Simulation summary

a mean-field microkinetic model on rev-vdW-DF2 (worse than guessing on published processes) predicts that Rh(acac)3-based thermal ALD of rhodium on rhodium (211) with N2H4 as the reactant gas (doses: 10 Pa for 2 s then 100 Pa for 10 s, with 5 s purges, acac: acetylacetonate) (remark: this model missed its lab check; every site acts as a step edge in the model; the model has no sink for the precursor's carbon, so any that stays limits growth; self-limited growth, with solid C favoured) has a net Rh deposition per ALD cycle at 300 °C of 0.48 atoms/nm².